DFT results

- selenium atom replacing tin in a free-standing 1T-SnSe2 monolayer: hybrid DFT (HSE06) (remark: the defect holds the carrier little better than the perfect sheet does; an unsure charge correction; a charge is only barely stable; such values missed their lab check) (2+/0) level relative to the valence band maximum 0.03 eV, (2+/0) level's depth below the conduction band minimum 1.49 eV, vacuum-aligned ε(+2/0) -6.55 eV